1. first intermediate in the aqueous cleavage of the Si-N bond of Si(NH2)2-NH in the ring Si(NH2)2NH(SiH2NH)2 (a cluster model of silicon nitride) by water, 3 further explicit waters, in pure water, associative path; at this point: adduct: ωB97M-V/SMD//B3LYP-D4 WBI(Si–N_leaving) 0.62, charge of the central Si in Knizia's intrinsic atomic orbital scheme 1.71 e, IAO atomic charge on the departing N atom -1.17 e, Wiberg bond order (WBO) of the new silicon–oxygen bond 0.65
2. solid Hf(C5H5)2(CH3Se)2 (CH3Se has SMILES C[Se-]), crystal type: molecular, space group: P41212, formula units per primitive cell: 4: r²SCAN+rVV10//rev-vdW-DF2 (remark: the same calculation in rev-vdW-DF2 missed its lab check on differences between like compounds; melting and decomposition are ignored) decadic logarithm of the saturation pressure p_sat in Pa at 25 °C -5.9, decadic logarithm of the saturation pressure p_sat in Pa at 150 °C 0.5, decadic logarithm of the saturation pressure p_sat in Pa at 200 °C 2.1, decadic logarithm of the saturation pressure p_sat in Pa at 250 °C 3.3, sublimation temperature at 1 Torr vapor pressure 475 K
3. Al3Ir (P63/mmc), r2SCAN structure: r²SCAN + Boltzmann transport with a constant mean free path (remark: this method missed its lab check; a component's sign depends on the scattering that is assumed; the bands' parts of the mean Hall coefficient nearly cancel, so unequal scattering could change even its sign) initial slope dρ_H/dB of the ordinary Hall resistivity for B ∥ a at 295 K (negative if electron-like) -2.28 ×10⁻¹⁰ m³/C, ordinary Hall coefficient R0 in the low-field limit (T = 295 K, H ∥ c, negative for electrons) 10.7 ×10⁻¹⁰ m³/C, directionally averaged low-field Hall coefficient R0 at T = 295 K 2.06 ×10⁻¹⁰ m³/C
4. an adlayer of atomic N on Al/Ni-terminated NiAl(110), 0.94 nm² cell: rev-vdW-DF2 (remark: the surface itself rearranges; at best metastable in rev-vdW-DF2) work function at an adsorbate density of 12.8 nm⁻² 4.88 eV, average net Bader charge on each adsorbate at 12.8 nm^-2 -1.81 e, work function at an adsorbate density of 13.8 nm⁻² 4.87 eV
5. (-111) facet of monoclinic HfO2 hydroxylated to 2.3 terminal and 2.3 bridging OH sites per nm², band of the O-H stretch of weakly hydrogen-bonded OH bonded to Hf (the higher in wavenumber of 2 such; one mode per cell) at the reacting site after the step O-H* + HfI4 → O-HfI3* + HI, 1.3 nm² per periodic cell: r²SCAN+rVV10 (remark: such values missed their lab check in r2SCAN+rVV10; the product may have lower forms; rough for a hydrogen-bonded group) band position with Morse anharmonic correction 3561 1/cm
6. 4H-SiC (P63mc), interstitial H next to interstitial H, 4H polytype, charge -1, spin 1/2, about C1 symmetry, nucleus: C with 4 Si at 1.86 to 1.90 Å and 1 H at 2.00 Å, 2.0 Å from the atom with the most spin: hybrid DFT (HSE06) (remark: this charge is never the stable one) principal ¹³C hyperfine coupling constant of smallest magnitude 17.1 MHz, middle principal component of the carbon-13 HFC tensor (ordered by magnitude) 17.2 MHz, ¹³C hyperfine tensor eigenvalue with the largest absolute value 35.4 MHz, core-polarization contribution to the ¹³C isotropic hyperfine coupling constant -5.41 MHz
7. bond scission in adsorbed MoO((CH3)3CN) yielding the adsorbates MoO and (CH3)3CN on the Mo(110) facet: harmonic transition-state theory on rev-vdW-DF2 (remark: this method missed its lab check on barriers; no saddle, and the path may rise further) base-10 logarithm of the per-site reverse rate constant in s⁻¹ at 300 °C and unit coverages 10.7
8. bond scission of adsorbed CH3CH2CH2CH that gives CH3CH2CH2C* and H* on iridium (211): harmonic transition-state theory on optB88-vdW//rev-vdW-DF2 (remark: the same calculation in rev-vdW-DF2 missed its lab check on barriers) log10 of the rate constant of the forward reaction in s⁻¹ at 200 °C 10.0, log10 of the rate constant of the forward reaction in s⁻¹ at 300 °C 10.6, log10 of the rate constant of the forward reaction in s⁻¹ at 400 °C 11.0, base-10 logarithm of the per-site reverse rate constant in s⁻¹ at 300 °C and unit coverages 6.1
9. Ir(111)/Pca2_1-HfO2(111)/Ir(111) junction in short circuit, 6 cation layers thick, fcc Ir strained to match the film, abrupt interfaces, single domain, polarization referenced to cubic fluorite: r²SCAN+rVV10 (remark: not checked against measurements) out-of-plane polarization Pz of the film's central structure, evaluated at zero field with cubic fluorite as the reference 33.4 μC/cm², electric flux density D at mid-thickness of the film 33.8 μC/cm², εzz at the film center (relative to bulk at the same in-plane lattice) 0.1 %, mean out-of-plane polar cation–anion off-centring in the bulk material 0.17 Å
10. gas-phase ligand exchange MoO2(acac)2 + AlH3 → MoH(O)2(acac) + AlH2(acac), acac: acetylacetonate: PBE0-D3(BJ)//ωB97X-D3(BJ) (remark: not checked against measurements) reaction enthalpy ΔHr (298 K) -146.0 kJ/mol
11. N(CH3)3 transfer from adsorbed AlH3(N(CH3)3) to the Al-terminated RuAl(100) surface (leaving adsorbed AlH3): harmonic transition-state theory on RPBE//rev-vdW-DF2 log10 of the rate constant of the forward reaction in s⁻¹ at 200 °C 8.3, log10 of the rate constant of the forward reaction in s⁻¹ at 300 °C 9.3, log10 of the rate constant of the forward reaction in s⁻¹ at 400 °C 10.0, base-10 logarithm of the per-site reverse rate constant in s⁻¹ at 300 °C and unit coverages 10.2, log10 of the reactive uptake coefficient per gas-surface collision at T = 300 °C 0.0
12. amorphous phase of In-Ga-Zn-O with 3:1:2 cation stoichiometry, O atom (neighbours Ga at 1.86 Å (which has 4 O), Ga at 1.96 Å (4 O), In at 2.27 Å (5 O), In at 2.57 Å (6 O); 2.08 Å from the defect) at an O vacancy (charge 0; the missing O was bonded to 1 In, 2 Ga and 1 Zn; nearest metals In at 1.7 Å, Ga at 2.0 Å, Zn at 2.1 Å, Ga at 2.2 Å and In at 3.7 Å), broadening of 1 eV, energy axis shifted so the ZnO peak matches experiment: r²SCAN with half a core hole (remark: such values missed their lab check; a learned potential made the glass; it may ionize in a larger cell) onset energy of the oxygen K-edge NEXAFS spectrum at the 0.25 Mb level 531.86 eV, center of mass of the O K-edge XAS spectrum between 528 and 548 eV 538.73 eV, O K-edge XAS peak position (1st of 3 peaks) 533.7 eV, energy of the 2nd of 3 peaks in the O K-edge XANES 536.9 eV, energy of the 3rd of 3 peaks in the O K-edge XAS spectrum 540.7 eV
13. gaseous AsH2(NMe2)⁻, doublet, anion of: (dimethylamino)arsine: ωB97X-D3(BJ) (remark: the ion is at best metastable) ZPE 2.541 eV
14. anatase TiO2, (100) film at +1% biaxial strain, space group Imma: DFT (PBEsol) (remark: not checked against measurements) ΔE_strain relative to the unstrained structure 6.0 meV per formula unit, mean in-plane stress (positive for tension) 2.7 GPa
15. bare cubic TaN(100), distorted, O atom (in CHO2; bonded to C, and to Ta of the surface; one of 2 alike) of reacted HCOOH (split into CHO2 (on Ta) and H (on N)), coverage 0.65 per nm²: r²SCAN ΔSCF on r²SCAN+rVV10 geometries (remark: its lab check passed, but had no case like this; the thin slab distorts; the surface is metastable, as it has a lower form; the slab is probably too thin, so it may be 0.4 eV off; other products may be lower) Fermi-referenced O 1s XPS binding energy calibrated to a single measured peak 532.63 eV
16. non-crystalline Si3N4 with 4.3 surface NH2 and 4.3 surface NH per square nanometer, reaction N-H* + Ru(EtCp)2 → N-Ru(EtCp)* + EtCpH (Ru(EtCp)2 = bis(ethylcyclopentadienyl)ruthenium) at a full inhibitor layer of acetylacetone (enol) (bound by Hacac + NH2* → C5H7O2* + NH3; 3.4 per nm²), less one molecule per cell,, supercell area 1.16 nm², p_gas = 10 Pa: transition-state theory on ωB97M-V//r²SCAN+rVV10 (remark: not checked against measurements; its edge-sharing tetrahedra may be unusually reactive; one patch of a glass that a learned potential made; the slab has a lower form; with estimated vibrations) Arrhenius activation energy of the reaction from the adsorbed state at 250 °C 3.54 eV, log10 of the forward rate constant from the adsorbed state (s⁻¹) at 250 °C -21.2, log10 of the backward rate constant (s⁻¹) at 250 °C 6.2, log10 of the reactive sticking coefficient at 250 °C -31.5
17. Si-substituted Pca2₁ HfO2, 6.25% of cation sites, at zero stress, single quasirandom Hf30Si2O64 supercell without domain walls, tensor axes: 1 long axis, 3 along P (P = 0 in fluorite): DFT-LDA (remark: not checked against measurements) elastic tensor component C11 350 GPa, elastic tensor component C22 392 GPa, elastic tensor component C33 396 GPa, elastic tensor component C23 142 GPa, elastic tensor component C13 113 GPa, elastic tensor component C12 141 GPa
18. slab of GaN with SiO2-covered polar faces, O atom (bonded to 1 H at 0.97 Å and 2 Si at 1.78 Å; 1.9 Å from the defect's centre; 2.8 Å into the amorphous SiO2 from the interface at the Ga face (0001) of GaN) at a Ga dangling bond (backed by three N) with added H (charge +2; 1.1 Å into the amorphous SiO2 from the interface at the Ga face (0001) of GaN) in a stack: HSE06 ΔSCF (remark: atoms' shifts narrowly missed their lab check; one small model of the interface; the passivant doesn't stay bonded at the defect; a bond of the stack has broken; the defect has rebonded away from its first site) O 1s binding energy shift relative to the average inside the defect-free amorphous SiO2 4.02 eV
19. amorphous phase of In-Ga-Zn-O with 1:3:6 cation stoichiometry, O atom (bonded to 1 In, 1 Ga and 2 Zn at 1.93 to 2.12 Å), quenched sample no. 4, free of defects: LAK on r²SCAN geometries (remark: such values missed their lab check; a learned potential made the glass) ¹⁷O quadrupole coupling C_Q (eQV_zz/h) -1.61 MHz
20. MgO (Fm-3m), Bi on Mg's site: r²SCAN with HSE06 band edges (remark: spin-orbit coupling matters here, and is left out; the host's gap may be too narrow) ε(1+/0) − Ev 6.01 eV, donor ionization energy (1+/0) 0.53 eV, acceptor ionization energy (0/1-) 6.33 eV, Ec − ε(0/1-) 0.20 eV
21. C (Fd-3m), interstitial H, net spin 0 μB at charge +1 and 1 μB at charge 0: HISS (remark: such values missed their lab check) spectral width of the emission at T = 0 K (e⁻ capture, initial q = +1) 0.94 eV
22. thermal ALD of CoAl on Al/Co-terminated CoAl(110) using CoH(PF3)4 and then Al(C2H5)3, doses: 10 Pa for 2 s then 100 Pa for 10 s, with 5 s purges: a mean-field microkinetic model on rev-vdW-DF2 (worse than guessing on published processes) (remark: this model missed its lab check; growth from the precursor alone may be false; no growth of CoAl, with solid C favoured; that may be false, as this functional puts deposition too far uphill; the co-reactant alone keeps depositing its own metal; not yet steady) net GPC (Al, 300 °C) 0.47 atoms/nm², net GPC (Co, 300 °C) 0.00 atoms/nm²
23. N2O/a-InGaZnO4 with 6.9 surface OH groups per nm², molecular adsorption, coverage 0.86 nm⁻²: ωB97M-V//r²SCAN+rVV10 (remark: not checked against measurements; one small patch, and a learned potential made the glass; the surface is metastable, as it has a lower form) adsorption energy E_ads (negative = exothermic) -0.45 eV
24. a-SiO2 substrate with 4.1 Si-CH3 sites per square nanometre, reaction HfCp(NMe2)3 → Hf(C5H5)(NMe2)2* + NMe2* (opening one of the surface's Si-O bonds; HfCp(NMe2)3 = (cyclopentadienyl)tris(dimethylamido)hafnium), in-plane cell area 1.45 nm²: optB88-vdW//r²SCAN+rVV10 (remark: not checked against measurements; may include the release of crowding strain; one patch of a glass that a learned potential made; the slab may have a lower form) energy of the adsorbed products relative to the separated reactants -0.68 eV
25. hydrolysis of the Si–Br bond in Si(SiH3)3–Br (a cluster model of halogen-etched silicon) in aqueous solution, associative route in pure H₂O, 3 explicit waters in addition to the reactants: DLPNO-CCSD(T)/CBS//B3LYP-D4 plus ωB97M-V/SMD solvation (remark: this method missed its lab check; rough, as its top isn't a saddle) ΔG‡ at 25 °C (maximum rise in G from the reactants or any prior minimum) 31.4 kJ/mol, log10 of the pseudo-first-order Eyring rate constant per bond in s⁻¹ at 25 °C in pure water 7.3
26. amorphous In-Zn-O with In:Zn = 2:1, O atom (of those within 4 Å) whose 1s level changes most at interstitial H (charge -1): HSE06 ΔSCF on r²SCAN geometries (remark: not checked against measurements; a learned potential made the glass; without the cell's charged background, about 0.2 eV higher per unit of positive charge; some sites aren't minima in HSE06; most sites probably have a lower form) ΔEB(O 1s) relative to the O average in the defect-free film (mean of 8 sites) -0.22 eV, O 1s core-level shift (CLS) from the mean O 1s BE of the defect-free film, minimum across 8 sites -0.61 eV, highest O 1s core-level shift among 8 sites, relative to the mean O 1s binding energy of the defect-free film 0.11 eV
27. the reaction Ti(C2H4)I3* → TiI3* + C2H4* on Al-terminated Al3Ti(110): rev-vdW-DF2 (remark: this method puts whole depositions too far uphill) ΔE of reaction with adsorbates at infinite separation 0.24 eV
28. bond scission of adsorbed CH3NC(CH3)NC that gives CH2NC(CH3)NC* and H* on ruthenium (0001): harmonic transition-state theory on RPBE//rev-vdW-DF2 log10 of the rate constant of the forward reaction in s⁻¹ at 200 °C 8.5, log10 of the rate constant of the forward reaction in s⁻¹ at 300 °C 9.3, log10 of the rate constant of the forward reaction in s⁻¹ at 400 °C 9.8, base-10 logarithm of the per-site reverse rate constant in s⁻¹ at 300 °C and unit coverages 6.7
29. gaseous TiCl(OH)3, name: chlorotrihydroxotitanium: binary-encounter-Bethe (BEB) theory on Hartree-Fock orbitals with an ωB97M-V threshold (remark: not checked against measurements; Hartree-Fock's electronic state may differ from DFT's) total electron ionization cross section at 12 eV 0.207 Å², total electron ionization cross section at 15 eV 1.07 Å², total electron ionization cross section at 20 eV 3.42 Å², total electron ionization cross section at 30 eV 7.00 Å², total electron ionization cross section at 50 eV 10.2 Å², total electron ionization cross section at 70 eV 11.2 Å²
30. missing O atom with N added, near the boundary of amorphous Al2O3 on amorphous In3GaZn2O8, in the amorphous In3GaZn2O8, 2.6 Å away from interface 1: HISS (remark: one site in one model; shallow levels aren't counted; includes a wider rearrangement of the stack) stable charge state at the a-In3GaZn2O8 VBM 3 e, defect charge state with the Fermi level at the conduction band edge of amorphous In3GaZn2O8 -1 e
31. a 4-atom Cu cluster on monolayer 1T-HfS2, unreacted with the surface: rev-vdW-DF2 (remark: the same calculation in r2SCAN+rVV10 missed its lab check; the flat form isn't level) energy of the heaped or upright form less the flat-lying form -0.49 eV
32. pair of neutral S and Sn atoms in vacuum, lowest-lying state found, central collision (b = 0), energy in the centre-of-mass frame: scalar-relativistic MP2 (remark: not checked against measurements) internuclear separation at closest approach for E = 1 eV 1.701 Å, internuclear separation at closest approach for E = 3 eV 1.650 Å, internuclear separation at closest approach for E = 10 eV 1.525 Å, internuclear separation at closest approach for E = 30 eV 1.330 Å, internuclear separation at closest approach for E = 100 eV 1.050 Å, internuclear separation at closest approach for E = 300 eV 0.808 Å